DFT results

Crystal & Theory & Remark & Segregation energy, E$_{seg}$, with respect to the most stable bulk site in Ag (negative for attraction) [eV] \\
\hline
Ni diffusion along the Σ5 (310)[001] symmetric tilt grain boundary in fcc Ag & PBEsol & the same calculation in r2SCAN missed its lab check & -0.28 \\